compound, space group, case, theory, shortest O-Mo distance [Å], shortest O-C distance [Å]
Mo2C (molybdenum carbide), "Pbcn, No. 60", "O(i), another low site, O next to 6 Mo and 2 C, 2.04 Å from the nearest ideal Mo site", r2SCAN meta-GGA, 2.09, 2.49